Calculated properties

HISS predicts that a near-interface O vacancy in SiO₂/Si₃N₄ (0.4 Å into the amorphous SiO2 from interface 1, at a site bonded to 2 Si) (remark: one site in one model; the carrier is trapped on other atoms nearby; the same calculation in HSE06 missed its lab check) has a Fermi level above the amorphous Si₃N₄ VBM at which charge states 0 and -1 have equal formation energy of 3.80 eV and a Fermi level above the amorphous Si₃N₄ VBM at which charge states -1 and -2 have equal formation energy of 4.50 eV.